Computed values

DFT (r2SCAN) run on copper dialuminide in I4/mcm, no. 140, Mn_Cu-H_i pair, θ-type cell of 96 sites, r = 4.38 Å, zero common host neighbours, 2 Al around H finished: shortest H-Al distance = 1.65 Å